Within r²SCAN+rVV10, an antiparallel bilayer of CdI2-type ZnBr2 on HfSe2 with its upper layer shifted 1/6 of the cell's long diagonal from AbC CbA stacking (sites lettered from the bottom, anions in capitals, strained to a common lattice, AbC AcB is at 1/3) (remark: not checked against measurements) is found to have a relative energy ΔE (reference: AbC AcB stacking) of 40.24 meV per unit cell, an interlayer spacing d (between the facing atomic planes) of 3.558 Å and a Δφ (electrostatic potential in vacuum, above minus below) of 94.7 mV.